Simulation summary

At the PBEsol level, LiFe2B2 in No. 139 shows a volume of 9.3 Å³/atom.
According to rVV10, BiSe2 in No. 2 (P = 1 GPa) has a volume of 29.4 Å³/atom.
According to B1WC, Ba2AuN in No. 160 has a volume of 26.9 Å³/atom.
At the PBEsol level, ordered Hf1.5Zr0.5Ni2GaSb in No. 5 (-1.2% strain applied along the [001] axis) shows a volume of 17.3 Å³/atom.
At the SG4 level, Pd5AgSe in No. 123 shows a volume of 15.7 Å³/atom.
According to HSE06, Ba4AsO6 in No. 167 has a volume of 17.8 Å³/atom.
According to r²SCAN, Zr4Pt2NiPd in P1 (P1 order with 56% unlike pairs) has a volume of 18.5 Å³/atom.
According to BLYP, FePt6Cu in No. 123 has a volume of 15.7 Å³/atom.
At the r²SCAN level, La4VP2Se in P2/m (remark: not the ground state) shows a volume of 28.9 Å³/atom.
According to PET-OMat-S (machine-learned potential), ordered ScGa2Al0.5In0.5O6 in No. 5 (-1% strain applied along the [100] axis) has a volume of 11.7 Å³/atom.
At the PET-OMAD-S (machine-learned potential) level, AlAg5Zn2 in No. 139 shows a volume of 15.7 Å³/atom.
According to PBEsol, Ag2SiS3 in No. 14 has a volume of 20.5 Å³/atom.
According to PBEsol, In3Ga4P3Sb4 in No. 160 has a volume of 27.2 Å³/atom.
At the PBEsol level, Ru2PdNi3GeSi2 in No. 40 (P = 3 GPa) shows a volume of 12.1 Å³/atom.
At the SevenNet-l3i5 (machine-learned potential) level, ScAg5As in P4/mmm shows a volume of 19.9 Å³/atom.
According to r²SCAN, TaTiSn2Se8 in C2/m has a volume of 26.0 Å³/atom.